Calculated properties

| compound | space group | system | theory | remark | result | expt. |
|---|---|---|---|---|---|---|
| zinc-blende ZnS | F-43m | +1.2% equibiaxial strain in (001) | PBE | - | me* 0.17 m₀ | unstrained ZnS (zincblende, F-43m): electron mass 0.34 m_e (average mass at zone centre) |
| WSiC2 | P3m1 | - | PBEsol | - | volume per atom 11.5 Å³/atom | - |
| PbAlGeH | P3m1 | - | PBEsol | - | volume per atom 18.3 Å³/atom | - |
| Bi2InGaO6 | P-6m2 | P = 3 GPa | SCAN | - | me* 0.38 m₀ | - |
| Fe5Co2Ni3 | P4/mmm | - | EAM (force field) | without LO-TO splitting | highest Γ-point phonon frequency 297 cm⁻¹ | - |
| CsBMo2O8 | P-3m1 | - | HSE06@PBE | - | computed min. direct gap 5.201 eV | - |
| silica (SiO2) | I41/amd | - | PBEsol | - | formation enthalpy -2.76 eV/atom | SiO2 (amorphous, glass): formation enthalpy -903.49 kJ/mol |
| PbGe | P63mc | +1.5% biaxial strain in the (11-20) plane, other dimensions held | rVV10 | - | near-Fermi-level density of states (DOS, window half-width ≈ 0.2 eV) 0.261 states/eV per atom; average band velocity magnitude at EF 4.844 10⁵ m/s; elastic strain energy 3.870 meV atom⁻¹; direction-averaged in-plane stress σip (positive for tension) 1.160 GPa | - |
| WTiO4 | Pmn21 | +2% biaxial strain in the (001) plane, other dimensions held | r²SCAN | - | average distance from each atom to its closest neighbor 1.961 Å; min. Ti–1NN distance 1.909 Å; first-shell Ti bond distance (max.) 2.122 Å | - |
| SnSi3O8 | Cmmm | - | PBEsol | - | lowest Γ-point phonon frequency excluding acoustic modes (imaginary reported as negative) 176.9 cm⁻¹; one-third of the trace of the high-frequency dielectric tensor 3.752; isotropically averaged refractive index n(λ → ∞) 1.937 | - |
| AlPbTe | R-3m | - | SevenNet-l3i5 (machine-learned potential) | doubtful: it includes the strain energy of another functional's geometry | formation enthalpy -0.08 eV/atom | - |
| ordered Ge0.5Si0.5O2 | Pmn21 | strained +4.5% in shear between [001] and [100] | CHGNet 0.3.0 (machine-learned potential) | without LO-TO splitting | highest Γ-point phonon frequency 860 cm⁻¹ | - |